r2SCAN meta-GGA gives the (0001) facet of trigonal Mg6Hg2Ti4O7 (space group P-3m1) (remark: on (0001), next to Hg and Ti) a dissociative chemisorption energy of H2 with fragments on neighbouring sites at the r²SCAN level of 0.02 eV. r2SCAN meta-GGA gives the (001) surface of Fe2OsAlGe2 (space group I4mm) (remark: on the first side of (001), next to Ge) a dissociative chemisorption energy of H2 with fragments on neighbouring sites at the r²SCAN level of -0.92 eV. r2SCAN meta-GGA gives the (100) facet of orthorhombic Ba3Pb2O3 (space group Cmcm) (remark: on the BaO side of (100), next to Ba and O) a dissociative chemisorption energy of H2 with fragments on neighbouring sites at the r²SCAN level of -0.03 eV. r2SCAN meta-GGA predicts that the (001) facet of monoclinic Mg18Ni8ZnGaSb8Te12 (space group Pm) (remark: on the second side of (001), next to Ni and Zn) has a dissociative chemisorption energy of H2 with fragments on neighbouring sites at the r²SCAN level of -0.63 eV. r2SCAN meta-GGA gives the (110) surface of LiMgN (space group F-43m) (remark: on (110), next to Li, Mg and N) a dissociative chemisorption energy of H2 with fragments on neighbouring sites at the r²SCAN level of -2.08 eV. r2SCAN meta-GGA gives the (001) facet of tetragonal Cu2PtSiSe4 (space group I-42m) (remark: on (001), next to Pt) a dissociative chemisorption energy of H2 with fragments on neighbouring sites at the r²SCAN level of -0.77 eV. r2SCAN meta-GGA gives the (0001) facet of rhombohedral MnCo2Al4 (space group R-3m) (remark: on (0001), next to Al and Co) a dissociative chemisorption energy of H2 with fragments on neighbouring sites at the r²SCAN level of -0.89 eV.